Calculated properties

Pd4Cu4Ag (space group P-1) was studied in r²SCAN, where its principal EFG component V_zz at the Ag site equals 3.73 ×10²¹ V/m² and its asymmetry parameter of the electric field gradient at Ag equals 0.34.
Within r²SCAN, ferric iodate (space group P63) is found to have an average atomic basin volume of iron from Bader analysis of 7.6 Å^3, an average atomic basin volume of iodine from Bader analysis of 16.7 Å^3 and an average atomic basin volume of oxygen from Bader analysis of 15.3 Å^3.
HfTiS6 (space group Pm) was studied in r2SCAN with spin–orbit coupling, where its valence-band spin splitting Δ_v equals 0.00 meV and its conduction-electron spin splitting equals 0.00 meV.
Within r2SCAN+rVV10, C10H13ClN2O4S (space group C2/m) is found to have a shortest O–S bond length of 1.45 angstrom and a shortest C–Cl bond length of 1.73 angstrom.